DFT results

* gaseous InMe(SiH3), name: methyl(silyl)indium: ωB97M-V//ωB97X-D3(BJ) weight of In-centered 5p orbitals in the relaxed anion's excess-electron orbital 35 %, weight of In-centered 5s orbitals in the relaxed anion's excess-electron orbital 30 %, weight of Si-centered 3p orbitals in the relaxed anion's excess-electron orbital 10 %, weight of C-centered 2p orbitals in the relaxed anion's excess-electron orbital 8 %, weight of H-centered 1s orbitals in the relaxed anion's excess-electron orbital 6 %, added-electron orbital character not attributable to occupied free-atom shells (geometry-optimized anion) 5 %
* gaseous InH2, name: indium dihydride: ωB97M-V//ωB97X-D3(BJ) weight of In-centered 5p orbitals in the relaxed anion's excess-electron orbital 52 %, weight of In-centered 5s orbitals in the relaxed anion's excess-electron orbital 27 %, weight of H-centered 1s orbitals in the relaxed anion's excess-electron orbital 19 %, RMS radius of the excess-electron orbital in the relaxed anion 2.1 Å